We ran r²SCAN on Hg2B23P10As10Sb5 [C2] (far pair) and found that its lattice parameter a is 10.73 Å, its b is 24.73 Å, its c-axis length is 7.605 Å and its shortest Hg···Hg pair distance d_min is 4.830 Å.
We ran r2SCAN+D3(BJ) on Cd_V in ordered VCl1.5Br1.5 [P-62m] (1 out of 6) and found that its lattice parameter a is 6.334 Å, its c-axis length is 6.149 Å, its doped-site bond distance d_avg, averaged over the 6 nearest neighbours is 2.683 Å and its ΔV_atom/V_atom is 3.687 %.
When B5P2AsSb2 [P1] is calculated with HSE, the lattice parameter a is 4.850 Å, the b is 5.910 Å, the c-axis length is 5.952 Å, the crystal density is 5.076 g/cm^3, the average distance from each atom to its closest neighbor is 2.030 Å and the mean separation ⟨d⟩ between antimony and its 4 closest neighbors is 2.237 Å.
When Bi_V in a sheet of VPdTe4 (1 out of 6) is calculated with GGA-PBEsol, the lattice parameter a is 3.771 Å, the b is 6.158 Å, the thickness excluding van der Waals radii is 4.138 Å, the doped-site bond distance d_avg, averaged over the 6 nearest neighbours is 3.060 Å and the relative variation of the area per atom is 3.521 %.
When Ni_Fe in Cu3FeS4 [I-42m] (1 out of 4) is calculated with GGA-PBEsol, the lattice parameter a is 5.146 Å, the c-axis length is 10.07 Å, the doped-site bond distance d_avg, averaged over the 4 nearest neighbours is 2.141 Å and the ΔV_atom/V_atom is -0.471 %.
When Cd_Si in B20 CoSi [P2_13] (1 out of 16) is calculated with r²SCAN, the lattice parameter a is 4.429 Å, the doped-site bond distance d_avg, averaged over the 13 nearest neighbours is 2.630 Å and the ΔV_atom/V_atom is 3.205 %.
We ran r²SCAN on TiV5 [Cmmm] and found that its lattice parameter a is 4.355 Å, its b is 12.64 Å, its c-axis length is 3.024 Å, its crystal density is 6.035 g/cm^3, its average distance from each atom to its closest neighbor is 2.533 Å and its minimum atomic pair distance r_min is 2.493 Å.
When BaNiGa2 [Cmcm] is calculated with r²SCAN, the lattice parameter a is 4.090 Å, the b is 12.08 Å, the c-axis length is 7.105 Å, the crystal density is 6.350 g/cm^3, the average distance from each atom to its closest neighbor is 2.642 Å and the minimum atomic pair distance r_min is 2.454 Å.